Simulation summary

We ran scalar-relativistic r2SCAN on an isolated pair of neutral C and Mn atoms (lowest electronic state found, positive if the Mn end is positive) and found that its dipole at 1.4 Å internuclear separation is 2.06 D.

We ran ωB97X-D3(BJ) on gaseous Mo(OHCH2O)(OH)I2 and found that its total dipole moment is 4.19 D.

We ran scalar-relativistic r2SCAN on an isolated pair of neutral Fe and La atoms (lowest electronic state found, positive if the La end is positive) and found that its dipole at 1.3 Å internuclear separation is 3.76 D, its dipole at 1.4 Å internuclear separation is 3.99 D, its dipole at 1.5 Å internuclear separation is 4.08 D, its dipole at 1.6 Å internuclear separation is 4.11 D, its dipole at 1.8 Å internuclear separation is 4.14 D and its dipole at 2 Å internuclear separation is 3.19 D.

We ran ωB97M-V without VV10//ωB97X-D3(BJ) on gaseous PH2(NHMe) (name: (methylamino)phosphine) and found that its permanent dipole moment is 1.51 D.

When a pair of neutral Mg and Cs atoms in vacuum (most stable electronic state found, plus sign indicates excess positive charge on the Cs side) is calculated with scalar-relativistic r2SCAN, the dipole at 0.2 Å internuclear separation is -1.31 D, the dipole at 0.25 Å internuclear separation is -1.23 D, the dipole at 0.3 Å internuclear separation is 0.36 D, the dipole at 0.35 Å internuclear separation is -0.37 D, the dipole at 0.4 Å internuclear separation is -2.29 D and the dipole at 0.45 Å internuclear separation is -1.45 D.

When gaseous W(SiF3)F5 is calculated with ωB97X-D3(BJ), the total dipole moment is 1.45 D.

We ran PBE0-D3(BJ) on gaseous LuMe3 and found that its permanent dipole moment is 3.94 D, its HOMO energy, E_HOMO is -6.43 eV, its calculated E_gap (HOMO-LUMO) is 4.64 eV, its zero-point vibrational energy is 260.8 kJ mol⁻¹, its standard molar entropy S°_m(298 K) is 406 J/(mol K) and its strongest IR band position (harmonic) is 427 cm^-1.

When a pair of neutral Mn and Cd atoms in vacuum (most stable electronic state found, plus sign indicates excess positive charge on the Cd side) is calculated with scalar-relativistic r2SCAN, the dipole at 2.2 Å internuclear separation is -0.72 D, the dipole at 2.4 Å internuclear separation is 0.83 D, the dipole at 2.6 Å internuclear separation is 0.64 D, the dipole at 2.8 Å internuclear separation is 0.37 D and the dipole at 3 Å internuclear separation is 0.14 D.

When a pair of neutral Y and Nb atoms in vacuum (most stable electronic state found, plus sign indicates excess positive charge on the Nb side) is calculated with scalar-relativistic r2SCAN, the dipole at 0.8 Å internuclear separation is -0.38 D, the dipole at 0.9 Å internuclear separation is 0.03 D, the dipole at 1 Å internuclear separation is -0.08 D, the dipole at 1.1 Å internuclear separation is -0.02 D, the dipole at 1.2 Å internuclear separation is 0.01 D and the dipole at 1.3 Å internuclear separation is 0.03 D.

We ran PBE0-D3(BJ) on gaseous Pt(PMe3)3 and found that its permanent dipole moment is 0.22 D, its HOMO energy, E_HOMO is -4.67 eV, its calculated E_gap (HOMO-LUMO) is 4.17 eV, its zero-point vibrational energy is 898.5 kJ mol⁻¹, its standard molar entropy S°_m(298 K) is 681 J/(mol K) and its strongest IR band position (harmonic) is 948 cm^-1.

When gaseous AlCl2(OAc) is calculated with PBE0-D3(BJ), the permanent dipole moment is 4.61 D, the HOMO energy, E_HOMO is -9.00 eV, the calculated E_gap (HOMO-LUMO) is 7.70 eV, the zero-point vibrational energy is 146.5 kJ mol⁻¹, the standard molar entropy S°_m(298 K) is 389 J/(mol K) and the strongest IR band position (harmonic) is 1555 cm^-1.

When gaseous Hf(C7H13N2)2(NMe2)2 (C7H13N2 has SMILES CN=C(C)C=C(C)[N-]C) (from the crystal with space group P21/c, 4 formula units per primitive cell, hypothetical packing copied from the Zr analogue) is calculated with rev-vdW-DF2, the permanent dipole moment is 2.38 D and the average Hf–N bond length is 2.196 Å.

We ran scalar-relativistic r2SCAN on a pair of neutral Cs and Hg atoms in vacuum (most stable electronic state found, plus sign indicates excess positive charge on the Hg side) and found that its dipole at 2.6 Å internuclear separation is -7.78 D, its dipole at 2.8 Å internuclear separation is -8.19 D, its dipole at 3 Å internuclear separation is 1.23 D, its dipole at 3.25 Å internuclear separation is 0.53 D, its dipole at 3.5 Å internuclear separation is -0.02 D and its dipole at 3.75 Å internuclear separation is -0.43 D.

We ran ωB97X-D3(BJ) on gaseous CuCp and found that its total dipole moment is 2.80 D.

We ran PBE0-D3(BJ) on gaseous AuCl and found that its permanent dipole moment is 3.75 D, its HOMO energy, E_HOMO is -8.01 eV, its calculated E_gap (HOMO-LUMO) is 4.24 eV, its zero-point vibrational energy is 2.2 kJ mol⁻¹, its standard molar entropy S°_m(298 K) is 252 J/(mol K) and its strongest IR band position (harmonic) is 371 cm^-1.

When gaseous SnH2F (name: fluorodihydridotin) is calculated with ωB97M-V without VV10//ωB97X-D3(BJ), the permanent dipole moment is 2.76 D.

We ran ωB97M-V without VV10//ωB97X-D3(BJ) on gaseous BEt2 (name: diethylboron) and found that its permanent dipole moment is 1.12 D.

We ran ωB97X-D3(BJ) on gaseous cyclo[CH2SiH2CH2SiH2] and found that its total dipole moment is 0.40 D.

When gaseous SbH3 (name: antimony trihydride) is calculated with ωB97M-V without VV10//ωB97X-D3(BJ), the permanent dipole moment is 0.29 D.

When a pair of neutral Rb and Pb atoms in vacuum (most stable electronic state found, plus sign indicates excess positive charge on the Pb side) is calculated with scalar-relativistic r2SCAN, the dipole at 1.4 Å internuclear separation is -6.64 D, the dipole at 1.5 Å internuclear separation is -6.86 D, the dipole at 1.6 Å internuclear separation is -6.97 D, the dipole at 1.8 Å internuclear separation is -7.04 D, the dipole at 2 Å internuclear separation is -7.09 D and the dipole at 2.2 Å internuclear separation is -7.24 D.

When a pair of neutral Ga and Sr atoms in vacuum (most stable electronic state found, plus sign indicates excess positive charge on the Sr side) is calculated with scalar-relativistic r2SCAN, the dipole at 0.25 Å internuclear separation is -1.54 D, the dipole at 0.3 Å internuclear separation is 3.93 D, the dipole at 0.35 Å internuclear separation is 4.31 D, the dipole at 0.4 Å internuclear separation is 0.38 D, the dipole at 0.45 Å internuclear separation is 2.92 D and the dipole at 0.5 Å internuclear separation is 2.28 D.

When gaseous NiF3 (name: nickel trifluoride) is calculated with ωB97M-V without VV10//ωB97X-D3(BJ), the permanent dipole moment is 0.28 D.

We ran ωB97X-D3(BJ) on gaseous MoO(OOSi(OSiH3)3)F3 and found that its total dipole moment is 4.20 D.

When gaseous RuF2Cl2 (name: dichlorodifluororuthenium) is calculated with ωB97M-V without VV10//ωB97X-D3(BJ) (remark: a ground state's spin is unsure), the permanent dipole moment is 1.22 D.

We ran ωB97X-D3(BJ) on gaseous Ti(SiH2Cl)CpCl2 and found that its total dipole moment is 4.29 D.

We ran scalar-relativistic r2SCAN on a pair of neutral Ne and Fe atoms in vacuum (most stable electronic state found, plus sign indicates excess positive charge on the Fe side) and found that its dipole at 0.45 Å internuclear separation is 0.53 D, its dipole at 0.5 Å internuclear separation is -0.08 D, its dipole at 0.6 Å internuclear separation is -1.21 D, its dipole at 0.7 Å internuclear separation is -2.15 D, its dipole at 0.8 Å internuclear separation is -2.80 D and its dipole at 0.9 Å internuclear separation is -2.89 D.

We ran ωB97M-V without VV10//ωB97X-D3(BJ) on gaseous SiF2ClI (name: chlorodifluoroiodosilane) and found that its permanent dipole moment is 1.06 D.

When gaseous BBr2OCH3 is calculated with ωB97X-D3(BJ), the total dipole moment is 2.57 D.

When gaseous ZrCl3(NHiPr) is calculated with PBE0-D3(BJ), the permanent dipole moment is 3.53 D, the HOMO energy, E_HOMO is -7.76 eV, the calculated E_gap (HOMO-LUMO) is 5.73 eV, the zero-point vibrational energy is 297.8 kJ mol⁻¹, the standard molar entropy S°_m(298 K) is 468 J/(mol K) and the strongest IR band position (harmonic) is 404 cm^-1.

When gaseous GeMe2(CF3) (name: dimethyl(trifluoromethyl)germanium) is calculated with ωB97M-V without VV10//ωB97X-D3(BJ), the permanent dipole moment is 3.06 D.

We ran scalar-relativistic r2SCAN on an isolated pair of neutral Tl and Bi atoms (lowest electronic state found, positive if the Bi end is positive) and found that its dipole at 1 Å internuclear separation is -0.08 D, its dipole at 1.1 Å internuclear separation is 0.52 D, its dipole at 1.2 Å internuclear separation is 0.37 D, its dipole at 1.3 Å internuclear separation is 0.07 D, its dipole at 1.4 Å internuclear separation is -0.22 D and its dipole at 1.5 Å internuclear separation is -0.48 D.

When a pair of neutral Ge and Cd atoms in vacuum (most stable electronic state found, plus sign indicates excess positive charge on the Cd side) is calculated with scalar-relativistic r2SCAN (remark: the basis may hold a barely bound electron too tightly), the dipole at 0.35 Å internuclear separation is -0.03 D.